Relaxed structures from a DFT study of a Ge vacancy near the interface of HfO2/SiO2 on Si0.5Ge0.5(001) strained to Si

They can include metastable forms and reference structures, such as a clean host or a free molecule. Learned potentials proposed many of the starting structures, and made any amorphous part.

A periodic cell (Ge39H4Hf33O130Si82, charge -1, net moment 1 μB), relaxed in r2SCAN:
288
Lattice="10.8885 0 0 0 10.8885 0 1.0953 -0.3708 38.3968" pbc="T T T"
O 8.295 8.11 0.037
Si 9.447 9.255 0.146
Si 4.02 3.843 0.17
Si 1.956 7.039 0.249
Si 4.02 9.421 0.243
Si 1.581 1.724 0.275
Si 7.197 6.953 0.349
Si 7.469 1.79 0.436
Si 9.099 3.598 0.444
Si 0.185 8.09 1.445
Si 2.813 0.075 1.506
Si 5.628 2.731 1.549
Ge 5.585 8.205 1.542
Si 8.457 0.025 1.579
Si 3.008 5.471 1.584
Ge 0.056 2.778 1.682
Si 8.287 5.394 1.685
Si 4.234 1.366 2.921
Si 9.739 6.774 2.943
Ge 1.518 9.5 2.898
Ge 1.532 4.18 2.99
Ge 4.299 6.82 3.043
Ge 6.997 9.584 2.956
Ge 9.73 1.302 3.12
Ge 6.908 4.073 3.076
Si 2.896 2.729 4.318
Si 8.364 8.149 4.307
Si 5.563 0.01 4.355
Si 8.333 2.717 4.435
Si 0.145 5.477 4.418
Si 2.9 8.205 4.368
Ge 5.612 5.464 4.516
Ge 0.233 10.822 4.467
Ge 6.953 1.339 5.782
Ge 1.595 1.395 5.817
Ge 4.166 4.069 5.821
Si 9.696 4.087 5.804
Ge 1.545 6.83 5.774
Ge 7.047 6.859 5.842
Si 4.249 9.538 5.785
Ge 9.651 9.481 5.805
Si 2.93 0.003 7.209
Si 8.327 -0.004 7.192
Ge 5.587 2.713 7.214
Si 11.039 2.723 7.193
Si 8.372 5.436 7.222
Si 2.869 5.483 7.213
Si 5.593 8.19 7.201
Ge 11.053 8.15 7.234
Si 9.682 1.349 8.562
Ge 1.527 4.095 8.598
Ge 6.97 4.096 8.623
Si 4.244 6.813 8.584
Ge 6.991 9.522 8.616
Ge 1.546 9.552 8.629
Ge 4.234 1.357 8.667
Ge 9.681 6.798 8.674
Si 10.984 -0.009 9.984
Si 8.331 2.666 9.967
Si 2.912 2.791 10.03
Si 5.552 5.453 9.994
Si 2.928 8.166 9.999
Ge 5.652 0.009 10.077
Ge 11.059 5.429 10.088
Si 8.332 8.18 10.069
Ge 1.511 1.362 11.301
Ge 9.578 4.059 11.41
Ge 6.972 6.737 11.409
Ge 7.002 1.409 11.52
Si 4.288 4.098 11.46
Ge 1.584 6.848 11.456
Ge 4.282 9.487 11.461
Si 9.653 9.571 11.459
Si 2.935 0.102 12.702
Ge 10.968 2.645 12.755
Si 10.999 8.18 12.784
Si 5.796 2.95 12.9
Si 8.071 5.199 12.873
Si 2.969 5.483 12.856
Ge 5.673 8.098 12.934
Si 8.314 -0.011 12.962
Si 9.566 6.768 14.019
Ge 1.553 9.602 14.049
Si 4.319 1.414 14.13
Ge 1.481 4.09 14.051
Ge 9.522 1.504 14.367
Ge 4.383 6.666 14.436
Ge 7.009 9.494 14.484
Si 2.641 2.531 15.35
Si 10.788 5.3 15.308
Si 0.458 0.27 15.54
Si 8.233 3.499 15.505
Si 3.281 8.721 15.515
Si 5.031 10.455 15.481
Si 6.288 5.336 15.676
Si 8.277 7.786 15.734
O 1.578 1.403 15.9
O 9.611 4.316 15.967
O 7.162 6.657 16.114
H 0.636 5.999 16.389
O 3.091 3.312 16.714
O 7.821 2.58 16.822
H 5.26 -0.003 16.894
O 2.504 8.686 16.999
O 11.211 10.316 16.953
O 5.442 5.04 17.06
O 8.995 8.068 17.213
Si 1.309 9.386 17.86
Si 2.597 3.397 18.243
O 1.064 3.977 18.343
Si 7.835 2.723 18.421
O 10.044 5.916 18.371
Si 9.826 7.514 18.495
Si 5.343 4.573 18.578
O 11.263 8.257 18.554
O 9.246 3.449 18.836
O 2.691 1.925 18.893
O 6.421 3.394 18.864
O 3.785 4.269 18.959
Si 10.518 4.48 18.958
O 2.011 10.26 19.036
O 7.712 1.296 19.15
O 5.894 5.671 19.655
Si 2.093 0.775 19.832
O 9.045 7.782 19.939
O 0.579 1.27 20.2
O 6.726 10.029 20.287
Si 7.605 0.497 20.538
O 10.781 4.694 20.538
O 9.171 0.193 20.891
Si 6.416 5.195 21.124
O 2.958 0.611 21.188
Si 10.445 1.019 21.397
O 7.87 4.553 21.395
Si 9.241 7.997 21.536
Hf 6.048 8.771 21.611
O 5.327 4.152 21.77
O 7.069 1.239 21.874
O 6.42 6.652 21.868
O 10.409 8.948 21.943
O 3.298 5.758 21.997
Hf 9.761 4.464 22.135
O 10.084 2.408 22.237
O 4.196 8.23 22.23
O 9.367 6.578 22.385
O 7.899 8.563 22.375
O 2.874 3.155 22.497
Si 3.93 4.363 22.519
O 1.597 7.693 22.485
O 11.154 0.291 22.665
Si 3.06 7.182 22.704
O 5.465 10.258 22.871
Hf 3.162 1.039 23.095
O 11.331 4.819 23.469
Hf 0.746 9.235 23.455
O 2.643 9.956 23.609
Hf 7.632 6.629 23.65
Hf 6.618 0.867 23.785
O 4.93 1.946 23.871
O 1.634 1.827 24.083
O 3.889 4.591 24.18
O 6.514 5.002 24.151
Hf 10.481 1.547 24.279
O 8.447 1.98 24.297
O 8.903 4.868 24.274
O 3.394 7.2 24.378
O 5.932 7.611 24.381
Hf 4.5 9.194 24.432
Hf 1.887 3.839 24.498
O 11.509 7.831 24.992
Hf 10.474 6.035 25.054
O 8.779 7.454 25.108
O 10.675 10.605 25.053
O 6.268 10.17 25.181
Hf 7.547 3.603 25.331
Hf 5.086 5.924 25.311
O 3.756 0.343 25.382
O 11.031 3.082 25.584
O 6.617 1.682 25.829
O 1.423 5.485 25.793
Hf 4.581 2.199 26.016
O 2.758 3.017 26.227
O 5.632 4.012 26.265
Hf 2.206 7.323 26.333
O 3.762 8.781 26.343
O 6.743 6.278 26.652
O 3.805 6.026 26.834
O 8.648 9.769 26.834
O 9.83 5.997 26.93
Hf 6.869 -0.232 27.043
Hf 8.343 7.587 27.099
Hf 10.568 10.419 27.107
O 1.496 0.778 27.168
O 8.038 3.758 27.225
O 1.328 9.125 27.191
Hf 3.067 10.481 27.219
O 9.962 1.451 27.349
Hf 0.982 2.718 27.476
O 4.733 0.91 27.664
O 6.526 8.842 27.865
Hf 6.551 4.918 28.214
O 10.018 7.949 28.337
O 1.992 6.911 28.394
O 7.301 1.141 28.49
O 10.428 3.914 28.521
O 2.275 3.8 28.641
Hf 8.917 2.494 28.693
O 4.941 3.689 28.793
Hf 3.426 5.474 28.818
O 8.067 6.173 28.871
Hf 9.997 5.855 29.07
O 5.268 6.403 29.167
O 2.816 9.727 29.188
O 10.661 10.336 29.192
Hf 0.876 8.513 29.299
Hf 5.634 1.883 29.517
O 0.96 1.871 29.665
O 7.337 3.466 29.721
Hf 5.8 8.345 29.697
O 5.45 10.505 29.985
O 3.762 1.516 30.207
O 11.108 6.938 30.432
Hf 2.392 2.976 30.518
O 9.313 1.877 30.588
O 2.94 5.119 30.702
O 7.415 8.213 30.676
Hf 3.646 10.374 30.841
Hf 10.935 0.491 30.902
O 9.572 4.666 31.054
O 4.444 8.481 31.204
O 0.951 9.362 31.207
O 5.882 2.509 31.557
Hf 7.963 3.242 31.712
O 1.98 0.858 31.916
O 1.088 3.69 31.97
Si 7.743 8.402 32.247
Si 10.608 4.503 32.275
O 3.533 3.382 32.387
O 7.105 4.926 32.391
O 9.203 7.838 32.508
Hf 11.196 7.871 32.467
O 9.914 0.092 32.593
O 2.425 7.215 32.575
O 7.496 9.949 32.624
Si 4.863 2.603 32.834
Hf 2.545 5.185 32.78
O 7.836 1.701 32.937
O 11.265 5.814 32.94
O 3.241 9.838 33.015
O 6.533 7.587 33.063
Si 8.439 0.243 33.237
O 4.291 1.116 33.193
Si 2.777 0.476 33.308
O 4.755 5.944 33.252
Hf 4.086 7.953 33.275
O 9.788 3.58 33.368
Si 6.405 5.936 33.405
O 5.462 3.319 34.171
O 11.21 8.722 34.256
O 1.947 0.774 34.621
O 2.471 5.198 34.737
O 7.208 5.838 34.82
O 8.287 0.062 34.858
Si 10.003 3.428 35.036
O 3.446 7.611 35.13
O 11.528 2.873 35.375
O 3.504 2.534 35.637
O 8.801 2.506 35.558
O 9.666 4.912 35.562
O 9.279 7.461 35.558
Si 5.131 2.792 35.701
Si 10.775 8.135 35.692
O 6.212 1.559 35.818
Si 1.975 1.946 35.757
Si 8.512 6.05 35.785
Si 2.47 6.449 35.763
Si 7.825 1.237 35.872
O 11.848 6.974 36.032
O 10.832 9.203 36.942
O 5.46 3.781 36.955
O 1.881 1.242 37.209
O 2.884 5.877 37.224
O 7.903 5.95 37.283
O 8.155 0.776 37.37
H 5.72 9.601 37.395
H 10.66 3.634 37.499
O 3.994 7.934 38.207
O 3.926 2.362 38.388

A periodic cell (Ge39H4Hf33O130Si82, charge -1, net moment 1 μB), relaxed in r2SCAN:
288
Lattice="10.8885 0 0 0 10.8885 0 1.0953 -0.3708 38.3968" pbc="T T T"
O 8.314 8.118 0.036
Si 9.461 9.267 0.145
Si 4.034 3.857 0.169
Si 4.031 9.433 0.235
Si 1.596 1.737 0.275
Si 7.213 6.964 0.349
Si 1.968 7.051 0.251
Si 7.481 1.804 0.437
Si 9.11 3.615 0.441
Si 0.2 8.104 1.448
Si 2.829 0.089 1.503
Ge 5.601 8.22 1.531
Si 8.474 0.039 1.576
Si 5.644 2.748 1.553
Si 3.025 5.485 1.583
Ge 0.07 2.799 1.674
Si 8.304 5.409 1.689
Si 4.249 1.38 2.919
Si 9.756 6.788 2.949
Ge 1.536 9.515 2.896
Ge 7.012 9.595 2.948
Ge 1.545 4.196 2.983
Ge 4.32 6.837 3.035
Ge 9.749 1.322 3.112
Ge 6.925 4.089 3.08
Si 5.581 0.019 4.349
Si 2.906 2.743 4.311
Si 8.378 8.169 4.309
Si 8.355 2.731 4.435
Si 0.169 5.491 4.42
Si 2.925 8.222 4.363
Ge 0.253 -0.043 4.46
Ge 5.628 5.485 4.516
Ge 6.973 1.344 5.771
Ge 1.613 1.41 5.82
Ge 4.171 4.088 5.809
Si 9.721 4.099 5.806
Ge 1.578 6.847 5.767
Ge 7.059 6.881 5.846
Ge 9.67 9.511 5.796
Si 4.268 9.555 5.788
Si 2.952 0.022 7.216
Si 8.349 0.019 7.2
Ge 5.591 2.719 7.179
Si 11.061 2.733 7.208
Si 2.896 5.504 7.223
Si 8.395 5.456 7.213
Si 5.604 8.209 7.217
Ge 11.091 8.187 7.205
Si 9.698 1.369 8.588
Ge 1.55 4.111 8.608
Ge 6.973 4.092 8.572
Si 4.271 6.825 8.613
Ge 9.73 6.832 8.627
Ge 7.01 9.544 8.625
Ge 1.57 9.572 8.631
Ge 4.261 1.38 8.668
Si 10.993 -0.012 10.002
Si 8.354 2.744 9.968
Si 2.952 2.824 10.048
Si 5.635 5.461 9.995
Si 2.926 8.169 10.017
Si 8.366 8.167 10.049
Ge 5.687 0.047 10.094
Ge 11.041 5.435 10.082
Ge 1.488 1.43 11.278
Ge 9.324 4.361 11.429
Ge 7.259 6.525 11.411
Ge 4.349 9.464 11.434
Ge 7.051 1.461 11.527
Si 4.34 4.149 11.475
Ge 1.536 6.864 11.466
Si 9.677 9.523 11.47
Si 2.927 0.105 12.696
Ge 10.887 2.806 12.704
Si 2.975 5.532 12.824
Si 8.343 -0.022 12.912
Ge 5.831 8.006 12.908
Si 10.915 8.088 12.885
Si 5.762 2.917 12.958
Ge 1.509 4.126 14.013
Ge 1.561 9.572 14.013
Si 4.303 1.4 14.139
Si 9.411 6.636 14.121
Si 7.222 4.419 14.198
Ge 9.709 1.348 14.281
Ge 4.25 6.849 14.394
Ge 7.057 9.509 14.45
Si 2.63 2.537 15.339
Si 10.837 5.271 15.349
Si 5.06 10.457 15.45
Si 0.545 0.203 15.492
Si 8.675 3.098 15.484
Si 3.262 8.8 15.478
Si 5.936 5.756 15.66
Si 8.248 7.822 15.802
O 1.603 1.385 15.886
O 9.888 4.082 16.047
O 6.958 6.905 16.238
H 0.705 5.969 16.418
O 3.061 3.329 16.701
O 8.02 2.376 16.805
H 5.327 -0.02 16.861
O 11.225 10.295 16.923
O 5.238 5.227 17.042
O 2.521 8.694 16.98
O 8.957 8.099 17.283
Si 1.317 9.373 17.846
Si 2.592 3.385 18.243
O 10.038 5.914 18.348
Si 7.86 2.71 18.367
O 1.07 3.972 18.375
Si 5.315 4.614 18.509
Si 9.829 7.512 18.514
O 11.275 8.242 18.546
O 6.438 3.455 18.564
O 9.237 3.455 18.844
O 2.688 1.901 18.864
O 3.795 4.23 18.965
Si 10.512 4.483 18.952
O 2.003 10.247 19.033
O 7.621 1.366 19.212
O 5.903 5.63 19.643
Si 2.093 0.765 19.823
O 9.063 7.761 19.966
O 0.586 1.272 20.2
O 6.721 10.038 20.306
O 10.758 4.715 20.535
Si 7.593 0.511 20.562
O 9.171 0.209 20.858
Si 6.406 5.188 21.122
O 2.962 0.609 21.18
Si 10.444 1.022 21.39
O 7.858 4.541 21.394
Si 9.237 7.989 21.559
Hf 6.039 8.773 21.622
O 5.316 4.146 21.767
O 7.082 1.227 21.918
O 6.411 6.647 21.859
O 3.287 5.757 21.996
O 10.39 8.955 21.967
Hf 9.75 4.46 22.132
O 10.076 2.408 22.234
O 4.185 8.228 22.226
O 9.363 6.572 22.407
O 7.888 8.553 22.387
O 2.867 3.151 22.493
Si 3.919 4.361 22.515
O 1.586 7.696 22.487
O 11.146 0.292 22.662
Si 3.049 7.182 22.703
O 5.453 10.257 22.885
Hf 3.162 1.038 23.088
O 11.32 4.81 23.47
Hf 0.74 9.239 23.464
O 2.639 9.958 23.61
Hf 7.618 6.623 23.656
Hf 6.611 0.855 23.815
O 4.923 1.942 23.883
O 1.634 1.821 24.082
O 3.878 4.59 24.178
O 6.502 4.995 24.151
Hf 10.477 1.546 24.277
O 8.444 1.976 24.314
O 8.891 4.862 24.282
O 3.382 7.199 24.379
O 5.918 7.605 24.38
Hf 4.487 9.192 24.442
Hf 1.879 3.834 24.498
O 11.499 7.831 24.997
Hf 10.464 6.034 25.051
O 8.766 7.451 25.11
O 10.672 10.607 25.056
O 6.261 10.155 25.198
Hf 7.539 3.6 25.335
Hf 5.074 5.918 25.312
O 3.753 0.333 25.393
O 11.028 3.074 25.586
O 6.609 1.674 25.844
O 1.413 5.482 25.791
Hf 4.571 2.194 26.024
O 2.751 3.015 26.23
O 5.623 4.007 26.267
Hf 2.194 7.318 26.337
O 3.753 8.773 26.351
O 6.735 6.273 26.652
O 3.794 6.02 26.836
O 8.643 9.769 26.84
O 9.825 5.996 26.93
Hf 6.862 -0.237 27.058
Hf 8.336 7.585 27.101
Hf 10.562 10.419 27.111
O 1.493 0.775 27.175
O 8.031 3.755 27.229
O 1.321 9.122 27.196
Hf 3.062 10.475 27.227
O 9.96 1.45 27.358
Hf 0.977 2.715 27.48
O 4.727 0.906 27.674
O 6.525 8.832 27.873
Hf 6.545 4.916 28.215
O 10.011 7.947 28.341
O 1.981 6.905 28.398
O 7.298 1.139 28.501
O 10.425 3.914 28.523
O 2.272 3.797 28.645
Hf 8.912 2.495 28.699
O 4.936 3.686 28.797
Hf 3.419 5.473 28.821
O 8.061 6.171 28.872
Hf 9.993 5.855 29.071
O 5.262 6.4 29.17
O 2.81 9.721 29.195
O 10.656 10.335 29.196
Hf 0.87 8.512 29.303
Hf 5.631 1.883 29.523
O 0.959 1.869 29.671
O 7.334 3.467 29.725
Hf 5.8 8.339 29.705
O 5.447 10.497 29.987
O 3.761 1.512 30.215
O 11.102 6.937 30.436
Hf 2.391 2.973 30.522
O 9.311 1.878 30.593
O 2.938 5.117 30.706
O 7.415 8.209 30.684
Hf 3.644 10.369 30.845
Hf 10.933 0.49 30.907
O 9.57 4.665 31.056
O 4.441 8.477 31.209
O 0.947 9.361 31.212
O 5.881 2.509 31.561
Hf 7.961 3.243 31.717
O 1.979 0.856 31.922
O 1.087 3.688 31.973
Si 10.607 4.502 32.276
Si 7.743 8.402 32.255
O 3.532 3.381 32.393
O 7.106 4.928 32.396
O 9.202 7.838 32.518
Hf 11.195 7.869 32.47
O 9.912 0.095 32.598
O 2.424 7.214 32.58
O 7.496 9.949 32.63
Si 4.863 2.603 32.838
Hf 2.543 5.184 32.784
O 7.834 1.702 32.942
O 11.264 5.812 32.942
O 3.243 9.838 33.019
O 6.532 7.589 33.071
Si 8.438 0.245 33.243
O 4.293 1.116 33.199
Si 2.779 0.476 33.312
O 4.756 5.944 33.259
Hf 4.086 7.952 33.28
O 9.788 3.579 33.37
Si 6.406 5.937 33.412
O 5.465 3.322 34.172
O 11.216 8.724 34.257
O 1.951 0.777 34.627
O 2.472 5.2 34.742
O 7.212 5.84 34.826
O 8.288 0.066 34.865
Si 10.007 3.431 35.038
O 3.447 7.614 35.134
O 11.531 2.876 35.377
O 3.508 2.541 35.638
O 8.804 2.511 35.563
O 9.672 4.917 35.559
O 9.283 7.467 35.561
Si 5.135 2.799 35.704
Si 10.78 8.14 35.694
O 6.215 1.564 35.823
Si 1.98 1.951 35.759
Si 8.518 6.055 35.786
Si 2.471 6.452 35.767
Si 7.828 1.242 35.877
O 11.849 6.977 36.037
O 10.842 9.213 36.94
O 5.469 3.792 36.952
O 1.892 1.249 37.212
O 2.889 5.885 37.229
O 7.916 5.954 37.287
O 8.158 0.785 37.376
H 5.727 9.612 37.385
H 10.665 3.657 37.496
O 4.005 7.945 38.204
O 3.942 2.374 38.387

A periodic cell (Ge39H4Hf33O130Si82), relaxed in r2SCAN:
288
Lattice="10.8885 0 0 0 10.8885 0 1.0953 -0.3708 38.3968" pbc="T T T"
O 2.844 2.685 0.02
O 8.308 8.059 0.072
Si 4.027 3.802 0.176
Si 1.958 6.998 0.244
Si 9.452 9.212 0.154
Si 1.585 1.683 0.273
Si 4.026 9.384 0.258
Si 7.472 1.75 0.433
Si 7.2 6.907 0.355
Si 9.102 3.557 0.459
Si 2.812 0.032 1.523
Si 0.189 8.043 1.457
Si 5.633 2.684 1.561
Si 3.005 5.425 1.586
Ge 5.589 8.158 1.552
Si 8.454 10.867 1.581
Ge 0.059 2.727 1.691
Si 8.282 5.343 1.706
Si 4.241 1.319 2.933
Ge 1.523 9.446 2.914
Ge 1.536 4.129 2.994
Si 9.743 6.722 2.955
Ge 4.295 6.772 3.045
Ge 7.002 9.533 2.963
Ge 9.733 1.246 3.123
Ge 6.906 4.015 3.1
Si 2.899 2.68 4.33
Si 8.363 8.095 4.319
Si 0.148 5.416 4.43
Si 2.9 8.143 4.391
Si 5.567 10.841 4.367
Si 8.339 2.65 4.453
Ge 5.601 5.416 4.529
Ge 0.23 10.766 4.482
Ge 1.597 1.341 5.824
Ge 6.971 1.256 5.803
Ge 4.16 4.021 5.84
Si 9.703 4.021 5.813
Ge 1.55 6.755 5.799
Ge 9.658 9.413 5.82
Si 4.256 9.482 5.796
Ge 7.04 6.804 5.854
Si 2.933 -0.056 7.215
Ge 5.611 2.666 7.205
Si 11.038 2.656 7.214
Si 8.373 5.373 7.222
Si 5.586 8.131 7.228
Si 8.337 10.789 7.234
Si 2.86 5.41 7.27
Ge 11.048 8.075 7.258
Ge 4.257 1.313 8.636
Si 9.697 1.268 8.585
Ge 6.987 4.036 8.628
Si 4.243 6.762 8.618
Ge 1.548 9.487 8.626
Ge 1.493 4.019 8.657
Ge 9.667 6.715 8.693
Ge 7.007 9.414 8.674
Si 8.339 2.588 9.973
Si 2.936 2.703 10.037
Si 5.594 5.412 10.005
Si 2.894 8.105 10.028
Si 10.995 10.784 10.014
Ge 5.659 -0.036 10.065
Ge 10.998 5.352 10.163
Si 8.322 8.027 10.165
Ge 1.579 1.234 11.299
Si 4.3 4.067 11.41
Ge 4.304 9.439 11.417
Ge 7.006 1.364 11.528
Ge 9.537 3.929 11.499
Ge 1.507 6.81 11.496
Si 9.66 9.463 11.487
Ge 7.005 6.525 11.59
Ge 11.091 2.562 12.725
Si 2.985 -0.005 12.779
Si 2.981 5.457 12.788
Si 8.335 -0.088 12.942
Si 5.816 2.971 12.857
Ge 5.685 8.102 12.923
Si 10.925 8.087 12.932
Si 8.027 4.771 13.221
Ge 1.529 4.097 14.008
Si 4.359 1.461 14.106
Si 9.39 6.638 14.196
Ge 1.658 9.44 14.164
Ge 9.762 1.267 14.275
Ge 4.168 6.872 14.319
Ge 6.991 9.507 14.487
Si 2.683 2.553 15.334
Si 8.78 3.212 15.334
Si 10.914 5.31 15.342
Si 0.613 0.183 15.54
Si 5.123 10.642 15.531
Si 7.95 7.664 15.833
O 1.667 1.381 15.871
O 9.965 4.12 16.025
Si 3.653 8.751 16.009
Si 5.698 6.759 16.17
H 0.801 6.044 16.37
O 7.886 2.674 16.604
O 3.133 3.347 16.68
H 5.542 0.264 16.87
O 4.884 7.999 16.907
O 11.164 10.398 16.987
O 5.569 5.426 17.083
O 2.445 8.803 17.134
O 8.716 7.932 17.298
Si 1.206 9.462 17.949
Si 7.845 2.774 18.238
Si 2.642 3.445 18.219
O 1.108 4.018 18.32
O 10.055 5.916 18.31
Si 5.391 4.718 18.514
Si 9.713 7.485 18.511
O 11.1 8.319 18.514
O 6.435 3.494 18.572
O 9.262 3.447 18.707
O 2.739 1.971 18.873
O 3.839 4.361 18.861
Si 10.529 4.477 18.908
O 7.638 1.38 19.03
O 1.858 10.342 19.137
O 5.953 5.697 19.677
Si 2.09 0.882 19.867
O 8.978 7.722 19.969
O 0.624 1.482 20.249
O 6.766 10.089 20.239
Si 7.61 0.589 20.448
O 10.738 4.689 20.49
O 9.201 0.337 20.742
O 2.988 0.681 21.187
Si 6.432 5.238 21.159
Si 10.439 1.127 21.38
O 7.881 4.583 21.4
Si 9.233 8.028 21.546
Hf 6.071 8.836 21.573
O 7.09 1.292 21.816
O 5.331 4.19 21.768
O 6.436 6.702 21.88
O 10.415 8.992 21.867
O 3.315 5.806 21.975
Hf 9.771 4.523 22.138
O 4.225 8.277 22.217
O 10.064 2.479 22.261
O 9.377 6.63 22.418
O 1.617 7.753 22.434
O 7.903 8.623 22.376
O 2.876 3.207 22.493
Si 3.934 4.411 22.518
O 11.097 0.334 22.636
Si 3.075 7.233 22.68
O 5.485 10.306 22.833
Hf 3.172 1.092 23.105
Hf 0.745 9.279 23.409
O 11.343 4.879 23.454
O 2.638 10.004 23.577
Hf 6.631 0.921 23.744
Hf 7.628 6.682 23.674
O 4.944 1.996 23.853
O 1.62 1.867 24.053
O 6.516 5.045 24.143
O 3.888 4.642 24.174
Hf 10.473 1.582 24.279
O 8.441 2.014 24.284
O 8.907 4.907 24.276
O 3.396 7.247 24.353
O 5.935 7.656 24.4
Hf 4.509 9.239 24.403
Hf 1.885 3.881 24.489
O 11.519 7.872 24.948
Hf 10.475 6.08 25.047
O 10.684 10.634 25.033
O 8.787 7.501 25.117
O 6.274 10.222 25.144
Hf 7.546 3.641 25.327
Hf 5.087 5.964 25.309
O 3.755 0.39 25.351
O 11.033 3.125 25.571
O 6.618 1.72 25.814
O 1.425 5.527 25.782
Hf 4.589 2.234 26.009
O 2.76 3.05 26.207
O 5.631 4.05 26.255
Hf 2.207 7.366 26.309
O 3.764 8.826 26.311
O 6.754 6.302 26.647
O 3.803 6.072 26.823
O 8.652 9.801 26.823
O 9.839 6.032 26.928
Hf 6.872 -0.201 27.017
O 1.499 0.811 27.15
Hf 8.344 7.621 27.106
Hf 10.572 10.451 27.088
O 8.038 3.784 27.221
O 1.327 9.152 27.172
Hf 3.069 10.514 27.201
O 9.964 1.483 27.324
Hf 0.983 2.75 27.462
O 4.735 0.932 27.646
O 6.529 8.872 27.851
Hf 6.553 4.943 28.212
O 10.013 7.977 28.343
O 1.99 6.943 28.378
O 7.301 1.163 28.471
O 10.428 3.936 28.514
O 2.279 3.829 28.625
Hf 8.917 2.514 28.681
O 4.945 3.706 28.783
Hf 3.421 5.509 28.803
O 8.069 6.193 28.872
Hf 10 5.878 29.064
O 5.266 6.429 29.154
O 2.82 9.753 29.167
O 10.671 10.366 29.174
Hf 0.878 8.537 29.286
Hf 5.639 1.902 29.509
O 0.966 1.897 29.655
O 7.34 3.482 29.716
Hf 5.802 8.373 29.685
O 5.45 10.525 29.975
O 3.765 1.534 30.198
O 11.114 6.958 30.426
Hf 2.401 3 30.5
O 9.314 1.89 30.576
O 2.943 5.145 30.689
O 7.414 8.229 30.668
Hf 3.643 10.391 30.828
Hf 10.941 0.513 30.888
O 9.577 4.675 31.06
O 4.447 8.5 31.197
O 0.96 9.381 31.196
O 5.893 2.514 31.555
Hf 7.97 3.253 31.704
O 1.985 0.874 31.909
O 1.101 3.708 31.962
Si 7.746 8.418 32.238
Si 10.618 4.514 32.275
O 3.549 3.404 32.371
O 7.113 4.932 32.396
O 9.208 7.856 32.501
Hf 11.199 7.887 32.453
O 9.923 0.101 32.58
O 2.43 7.233 32.572
O 7.499 9.965 32.615
Si 4.869 2.616 32.827
Hf 2.554 5.202 32.764
O 7.853 1.717 32.942
O 11.271 5.83 32.936
O 3.245 9.852 33.011
O 6.543 7.599 33.061
Si 8.45 0.253 33.226
O 4.29 1.135 33.197
O 4.761 5.959 33.246
Si 2.779 0.488 33.299
Hf 4.091 7.969 33.267
O 9.812 3.583 33.375
Si 6.411 5.949 33.401
O 5.46 3.325 34.176
O 11.211 8.715 34.261
O 1.948 0.779 34.617
O 2.48 5.193 34.727
O 8.305 0.061 34.85
O 7.209 5.843 34.824
Si 10.016 3.425 35.037
O 3.455 7.61 35.13
O 11.537 2.873 35.401
O 8.818 2.501 35.572
O 9.671 4.904 35.575
O 9.282 7.451 35.578
O 3.512 2.523 35.659
Si 5.139 2.781 35.697
Si 2.48 6.443 35.75
Si 10.782 8.119 35.691
O 6.225 1.553 35.814
Si 1.982 1.939 35.759
Si 8.514 6.039 35.784
Si 7.839 1.23 35.862
O 11.859 6.965 36.04
O 5.466 3.752 36.973
O 10.832 9.175 36.961
O 1.889 1.219 37.212
O 2.893 5.857 37.215
O 7.905 5.922 37.289
O 8.156 0.758 37.366
H 5.73 9.569 37.417
H 10.669 3.613 37.524
O 3.997 7.9 38.234
